First-principles data

- L21 Ni2MnIn, neutral In on the Ni site (In(Ni)), supercell size: 32 atoms, reference: pure elements: r2SCAN meta-GGA (remark: doubtful: it includes the strain energy of another functional's geometry) ΔEf 1.43 eV
- beta-Ag2Te, neutral Ag vacancy defect (Vac(Ag)) (10-fold site), 24-atom supercell, Ag-rich conditions: MACE-MPA-0 (machine-learned potential) ΔEf 0.16 eV
- Ga3AlN3P (P3m1), neutral Al vacancy, 32-atom cell, from the pure elements: DFT (PBEsol) ΔEf 1.12 eV
- Ga2PAs (P2), neutral Ga vacancy defect (Vac(Ga)) (site 4 of 4), supercell size: 32 atoms, reference: pure elements: RPBE (remark: doubtful: it includes the strain energy of another functional's geometry) ΔEf 2.95 eV